Computed values

compound	symmetry	case	theory	volumetric change [%]
CaSrHf₂O₆	P4/mmm	at 10 GPa	DFT-PBEsol	-4.995